Computed values

DFT (PBEsol) predicts that Au2HPS4 (space group P1, #1) (+2% biaxial strain in the (001) plane) has a minimum optical phonon frequency ω_min at the Γ point (imaginary modes negative) of 46.39 cm⁻¹, an ε∞ (isotropic average) of 6.038 and a directionally averaged long-wavelength refractive index of 2.457. DFT (r2SCAN) gives Zn6S2Se3Te (space group P3m1, #156) a minimum optical phonon frequency ω_min at the Γ point (imaginary modes negative) of 31.73 cm⁻¹, a lattice thermal conductivity at 300 K, averaged over x, y and z of 10.64 W m⁻¹ K⁻¹, an in-plane (⊥ c) lattice thermal conductivity at 300 K of 11.86 W m⁻¹ K⁻¹ and an isotropic average of the lattice thermal conductivity tensor at 300 K in the absence of isotopic disorder of 11.10 W m⁻¹ K⁻¹. r²SCAN+D3(BJ) gives TeSe2 (space group C2/m, #12) (+2% uniaxial strain along [001]) a minimum optical phonon frequency ω_min at the Γ point (imaginary modes negative) of -80.74 cm⁻¹. MACE-MPA-0 (machine-learned potential) predicts that Y3ZnGa3Ge2 (space group P-62m) has a minimum optical phonon frequency ω_min at the Γ point (imaginary modes negative) of 69.08 cm⁻¹. PET-OMat-S (machine-learned potential) predicts that La2Cr2O3Se2 (space group I4/mmm, #139) (on the lattice of La2Cr2O3S2) has a minimum optical phonon frequency ω_min at the Γ point (imaginary modes negative) of 67.57 cm⁻¹. SevenNet-0 (machine-learned potential) predicts that MoNi4 (space group I4/m, #87) (-3% biaxial strain in the (001) plane) has a minimum optical phonon frequency ω_min at the Γ point (imaginary modes negative) of 171.6 cm⁻¹. PET-OMat-S (machine-learned potential) predicts that Ti7Ge (space group Pm-3, #200) (on the lattice of V7Ge) has a minimum optical phonon frequency ω_min at the Γ point (imaginary modes negative) of 140.4 cm⁻¹. DFT (PBEsol) predicts that Hg4S3Se (space group R3m, #160) (remark: metallic, and in good metals electrons carry most of the heat; the lattice part leaves out scattering by electrons, so may be too high) has a minimum optical phonon frequency ω_min at the Γ point (imaginary modes negative) of 19.09 cm⁻¹, a lattice thermal conductivity at 300 K, averaged over x, y and z of 0.926 W m⁻¹ K⁻¹, an in-plane (⊥ c) lattice thermal conductivity at 300 K of 0.974 W m⁻¹ K⁻¹ and an isotropic average of the lattice thermal conductivity tensor at 300 K in the absence of isotopic disorder of 0.929 W m⁻¹ K⁻¹. DFT (r2SCAN) gives Zn2AlGa3O8 (space group R-3m) a minimum optical phonon frequency ω_min at the Γ point (imaginary modes negative) of 134.0 cm⁻¹, an ε∞ (isotropic average) of 3.682, a directionally averaged long-wavelength refractive index of 1.919 and a linear birefringence (e-ray index minus o-ray index) of -0.021. rev-vdW-DF2 gives HgGaI (space group P3m1, #156) a minimum optical phonon frequency ω_min at the Γ point (imaginary modes negative) of 56.19 cm⁻¹. DFT (PBEsol) predicts that Ni3Ge (space group P6_3/mmc, #194) (+2.4% uniaxial strain along [1-100], other dimensions held) has a minimum optical phonon frequency ω_min at the Γ point (imaginary modes negative) of 30.91 cm⁻¹. SevenNet-l3i5+D3(BJ) (machine-learned potential) predicts that Ba4PBiO (space group I4mm, #107) (+2.25% shear strain between [100] and [001]) has a minimum optical phonon frequency ω_min at the Γ point (imaginary modes negative) of 34.27 cm⁻¹. hybrid DFT (HSE06) gives BaMgAg2Si (space group I-4m2) a minimum optical phonon frequency ω_min at the Γ point (imaginary modes negative) of 56.00 cm⁻¹. HISS+SOC predicts that CaB2TiO6 (space group R-3c) (on the lattice of CaB2HfO6) has a minimum optical phonon frequency ω_min at the Γ point (imaginary modes negative) of 51.00 cm⁻¹. PET-OMat-S (machine-learned potential) predicts that YRhPdIn (space group F-43m, #216) has a minimum optical phonon frequency ω_min at the Γ point (imaginary modes negative) of 89.43 cm⁻¹. PET-OMat-S (machine-learned potential) gives SrSnS2 (space group R-3m, #166) a minimum optical phonon frequency ω_min at the Γ point (imaginary modes negative) of 39.46 cm⁻¹. HSE06+D3 predicts that MgZnAsI (space group R-3m, #166) has a minimum optical phonon frequency ω_min at the Γ point (imaginary modes negative) of 29.75 cm⁻¹. hybrid DFT (HSE06) gives Li2TlSbO4 (space group I-42m) a minimum optical phonon frequency ω_min at the Γ point (imaginary modes negative) of 74.52 cm⁻¹. BLYP gives Mg4PdCu (space group I422, #97) a minimum optical phonon frequency ω_min at the Γ point (imaginary modes negative) of 119.8 cm⁻¹. HISS gives ZrGeSb (space group P4/nmm, #129) (-1% uniaxial strain along [001]) a minimum optical phonon frequency ω_min at the Γ point (imaginary modes negative) of 103.4 cm⁻¹. PET-OMAD-S (machine-learned potential) predicts that Ca2PdSn (space group P4/mmm, #123) has a minimum optical phonon frequency ω_min at the Γ point (imaginary modes negative) of 76.80 cm⁻¹. hybrid DFT (HSE06) predicts that MnCo (space group Pmma, #51) (at 4 GPa) has a minimum optical phonon frequency ω_min at the Γ point (imaginary modes negative) of 164.7 cm⁻¹. DFT (PBEsol) gives BaAu2GaGe (space group I-4m2, #119) (-2.25% biaxial strain in the (110) plane, other dimensions held) a minimum optical phonon frequency ω_min at the Γ point (imaginary modes negative) of 57.24 cm⁻¹. DFT-LDA gives La2AsTe (space group R-3m, #166) (+1% biaxial strain in the (11-20) plane, other dimensions held) a minimum optical phonon frequency ω_min at the Γ point (imaginary modes negative) of 99.33 cm⁻¹.